1. Co4VZrSi4 (cobalt vanadium zirconium silicide) (C2/m), in the Co4HfZrSi4 lattice: DFT-PBEsol total magnetic moment per atom 0.10 μB/atom
2. TiNb (Cmmm): DFT-PBE lattice parameter a 3.262 Å, b lattice parameter 4.630 Å, lattice parameter c 4.641 Å, density 6.669 g/cm3, average nearest-neighbor distance 2.832 Å, shortest Ti–X distance (X in the first shell) 2.832 Å
3. SnSi2 (tin silicide) (Cm), in the GeSi2 lattice: DFT (LDA) theoretical energy band gap 0.00 eV
4. ordered Ba0.5Sr0.5ZrO3 (Imm2): DFT-PBE theoretical Eg (direct) 3.552 eV
5. Hf2TiSe4Te2 (P3m1), +1.6% (0001) biaxial strain: rev-vdW-DF2 (remark: doubtful) electronic density of states near the Fermi level (within about 0.2 eV) 0.186 states/eV per atom
6. IrCu intermetallic (P-6m2): DFT-PBEsol electronic density of states near the Fermi level (within about 0.2 eV) 1.169 states/eV per atom, mean magnitude of the group velocity on the Fermi surface 3.023 10⁵ m/s
7. Li2MnF4 (lithium manganese fluoride) (Cmmm): DFT-PBEsol total magnetic moment per atom 0.71 μB/atom
8. TiAl intermetallic (P4/nmm), +2% [110] uniaxial strain: DFT (r2SCAN) volume per atom 16.4 Å^3/atom
9. ordered CoGe0.25Si0.75 (R3), [0001], [11-20] shear strain component = +1.2%: PET-OMat-S (machine-learned potential) total energy per atom referenced to zero strain 0.474 meV/atom, σ_shear 1.155 GPa
10. HfGeO4 (P-421m), -1.2% (001) biaxial strain: PW91 reciprocal of the direction-averaged inverse hole effective mass 1.915 m_e
11. RbCuH2O2 (C2), in the KCuH2O2 lattice: PBEsol+D3 average electron effective mass 0.77 m_e
12. ordered ScAl0.5Ga0.5O3 (Cm), -2.4% (010) biaxial strain: DFT-PBE total energy per atom referenced to zero strain 15.07 meV/atom, avg. in-plane stress (+ = tension) -8.710 GPa
13. GaVS4 (gallium vanadium sulfide) (Cmcm), -1.6% (001) biaxial strain: DFT-PBEsol volume per atom 19.7 Å^3/atom
14. MgMnTe2 (magnesium manganese telluride) (P-4m2): DFT-PBE (remark: not the ground state) total magnetic moment per atom 1.25 μB/atom
15. ordered Cd0.5Zn0.5S0.5Se0.5 (P3m1), +3.6% strain along the [0001] axis, no transverse cell relaxation: DFT (LDA) lowest zone-center optical phonon frequency (negative if imaginary) 50.33 1/cm
16. PbTiO3 (lead titanium oxide) (Amm2): GW (G₀W₀@PBE) theoretical energy band gap 3.94 eV
17. Ge2Bi2Te5 (Cm), -3% [010] uniaxial strain: DFT-PBEsol lattice parameter a 13.62 Å, b lattice parameter 5.915 Å, lattice parameter c 9.583 Å, density 7.252 g/cm3, average nearest-neighbor distance 2.856 Å, shortest Te–X distance (X in the first shell) 2.742 Å [experiment: unstrained Ge2Bi2Te5 (trigonal, P-3m1): density 7.28 g/cm³ (87 K, from X-ray cell)]
18. Al5GaWO12 (aluminum gallium tungsten oxide) (P1), in the Al5InWO12 lattice: DFT-PBE (remark: doubtful) reciprocal of the direction-averaged inverse hole effective mass 3.810 m_e
19. ordered Ga0.6In0.4Sb (R3m): DFT (r2SCAN) (remark: doubtful) electronic density of states near the Fermi level (within about 0.2 eV) 0.013 states/eV per atom
20. bct In, +3.6% (001) biaxial strain: PW91 electronic density of states near the Fermi level (within about 0.2 eV) 0.505 states/eV per atom, mean magnitude of the group velocity on the Fermi surface 13.61 10⁵ m/s
21. Al5InGa2Sb2As6 (Pm), +1% uniaxial strain along [010]: HSEsol theoretical energy band gap 1.38 eV
22. FeNi2P2O8 (P21/c): DFT (r2SCAN) total magnetic moment per atom 0.00 μB/atom
23. ordered PbHf0.5Ti0.5Se3 (Pmm2): DFT-PBE density 6.147 g/cm3, average nearest-neighbor distance 2.577 Å, lattice parameter a 5.016 Å, b lattice parameter 9.958 Å, lattice parameter c 6.028 Å, mean radius of the first coordination shell around the selenium site 2.573 Å
24. GeSi11 (P3m1): WC volume per atom 20.6 Å^3/atom